DFT results

interstitial H atom in the vicinity of the a-HfO2/a-InGaZn4O7 interface, 5.8 Å into the amorphous InGaZn4O7 from interface 1, bonded to 1 O at charge +1, bonded to 1 In at charge -1 by hybrid DFT (HSE06) (remark: one site in one model) => spin-only total magnetic moment of the supercell, charge state +1 0.00 Bohr magnetons, shortest interatomic distance from the H atom to a bonded neighbour, O, charge state +1 0.969 Å, q_IAO(H), charge state +1 0.37 e
the reaction CH3C(N)NC(CH2)O* → CH3C(N)NC(CH)O* + H* on Cu(111) by RPBE//rev-vdW-DF2 => Ea from the adsorbed reactant 1.37 eV
bare W(110), reaction MoO2Cl2 → MoO2Cl2* (between the inhibitors) at a full inhibitor layer of acetylacetone (enol) (bound by Hacac → C5H7O2* + ½ H2; 2.7 per nm²), 1.48 nm² cell, gas at 10 Pa by transition-state theory on optB88-vdW//r²SCAN+rVV10 (remark: not checked against measurements; from a constrained structure, not a true saddle; the top may be a constrained point on the way into the layer; with estimated vibrations) => base-10 logarithm of the per-site net rate in s⁻¹ at 250 °C, assuming no competing reactions 0.0, base-10 logarithm of the per-site net rate in s⁻¹ at 400 °C, assuming no competing reactions -0.1, base-10 logarithm of the per-site net rate in s⁻¹ at 550 °C, assuming no competing reactions -0.2
diamond cubic elemental silicon [Fd-3m], substitutional Mn (Mn_Si), charge -1, spin 2, about Cs symmetry, nucleus: Mn with 4 Si at 2.43 to 2.47 Å, part of the defect and with the most spin by hybrid DFT (HSE06) (remark: not checked against measurements; may be spin-contaminated) => ⁵⁵Mn NQCC (eQV_zz/h) 69.4 MHz, η 0.06
beta-trisilicon tetranitride [P63/m], defect pair of Ge substituting for Si and a N vacancy defect (Ge_Si–Vac_N), charge 0, spin 1/2, on the N site with 3 Si at a mean 1.73 Å, about Cs symmetry, nucleus: N with 3 Si at 1.71 to 1.72 Å, 4.69 Å from the atom with the most spin by r²SCAN on HSE06 geometries (remark: in a test radical the isotropic part was over 25% off the all-electron value) => isotropic hyperfine parameter A_iso of ¹⁴N 25.8 MHz, b(¹⁴N) in A∥ = a + 2b 4.44 MHz
am-In2O3, O atom (bonded to 3 In at 2.03 to 2.15 Å), defect-free, quenched sample 3 by HSE06 on r²SCAN geometries (remark: such values missed their lab check; a learned potential made the glass) => ¹⁷O quadrupole coupling C_Q (eQV_zz/h) 3.90 MHz
self-trapped holes (a peroxide at charge +2) in amorphous In-Ga-Zn oxide (In:Ga:Zn = 3:2:1), on atoms within a few Å of an O site at the top of the valence band, originally bonded to Zn at 1.90 Å, Ga at 1.90 Å, Zn at 1.97 Å, In at 2.18 Å, Fermi level at the conduction band minimum, against the perfect film by HISS (remark: a learned potential made the glass; not checked against measurements, and a related check on crystals missed; a single hole may be bound too weakly; one site in one model; includes a lasting rearrangement of the glass) => E_form, charge state +1 2.12 eV
amorphous SiO2 slab bearing 4.1 OH per square nanometer of surface, band of the bend of OH bonded to Si (the 4th highest in wavenumber of 4 such; 4 modes per cell) at the reacting site before the step O-H* + HfCl4 → O-HfCl3* + HCl, 1.5 nm² cell by rev-vdW-DF2 (remark: such values missed their lab check in r2SCAN+rVV10; one small patch, and a learned potential made the glass) => ω_harm (intensity-weighted mean) 861 cm^-1
wurtzite aluminium nitride, Sb substituting for N (Sb_N), in its lowest form at each charge by DD-r²SCAN (remark: not checked against measurements) => lowest eigenvalue of the elastic dipole tensor in charge state 0 (positive for lattice expansion) 30.8 eV, intermediate eigenvalue of the elastic dipole tensor in charge state 0 (positive for lattice expansion) 34.3 eV, largest principal value of the elastic dipole tensor in charge state 0 (positive for lattice expansion) 34.3 eV
structurally amorphous FeSi2, melt-quenched, begun with parallel moments, atoms at rest by r²SCAN + Kubo-Greenwood on PBEsol geometries (remark: the same calculation in PBEsol missed its lab check on glasses; the cells have too few levels near the Fermi level for a sure extrapolation; the true value may be far higher, owing to localization; it may even be an insulator; such Si-rich glasses come out far too low; functionals differ widely on it; some moments ended antiparallel, which may not be the lowest order; this functional tends to overestimate metals' moments; a learned potential made the glass) => residual resistivity of one spin channel alone (spin parallel to the starting moments) 1900 μΩ cm, residual resistivity of one spin channel alone (spin antiparallel to the starting moments) 2600 μΩ cm
one Li atom incorporated in the a-SiC:H network with 42% H, charge +1, mean over cells by PBEsol on r²SCAN geometries (remark: not checked against measurements; the glass is a bond-switching model) => migration barrier over 10 Å from the lowest-energy site 0.56 eV
one W atom on free-standing monolayer 1H-WSe2 with two neighbouring Se vacancies in the upper face, where it lands from above, in a periodic sheet of 79 atoms by r²SCAN+rVV10 => highest occupied eigenvalue aligned to the electrostatic vacuum potential on the atom's side -4.79 eV, bottom empty electronic level, measured from the vacuum level on the side where the atom sits -4.03 eV
gaseous MoO(NH2)⁺, cation of: amidooxomolybdenum by ωB97M-V//ωB97X-D3(BJ) => lowest-energy spin multiplicity 3
am-Ga2O3, Ga atom (neighbours O at 1.88, 1.89, 1.95, 1.95 and 2.07 Å; nearest metal Ga at 2.84 Å; 4.44 Å from the defect) at an O vacancy holding one H (charge 0; as H on metal; the missing O was bonded to 3 Ga; nearest metals Ga at 1.9 Å, Ga at 2.0 Å, Ga at 3.0 Å, Ga at 3.0 Å and Ga at 3.0 Å) by DFT (r2SCAN) (remark: a learned potential made the glass; this form is never the stable one in HSE06) => integrated s spin density within the atom's PAW sphere 0.005 electrons, p-orbital spin population in the atom's PAW sphere 0.002 electrons, nd↑ − nd↓ in the atom's PAW sphere 0.001 electrons
polar dissociation of an isolated AlCl2(OH2) molecule to AlCl(OH2)⁺ and Cl⁻ by electron impact by PBE0-D3(BJ)//ωB97X-D3(BJ) (remark: not checked against measurements) => thermochemical threshold at 0 K 7.57 eV
clean (110) surface of molybdenum, reaction [C4H9S]* + GaMe3 → Me* + [C4H9S]GaMe2 (GaMe3 = trimethylgallium) at a full inhibitor layer of butanethiol (bound by BuSH → C4H9S* + ½ H2; 5.9 per nm²), less one molecule per cell,, 1.54 nm² cell, gas at 10 Pa by transition-state theory on optB88-vdW//r²SCAN+rVV10 (remark: not checked against measurements; from a constrained structure, not a true saddle; the top may be a constrained point on the way into the layer; with estimated vibrations) => base-10 logarithm of the per-site net rate in s⁻¹ at 150 °C, assuming no competing reactions -14.0, base-10 logarithm of the per-site net rate in s⁻¹ at 250 °C, assuming no competing reactions -11.5, base-10 logarithm of the per-site net rate in s⁻¹ at 350 °C, assuming no competing reactions -9.8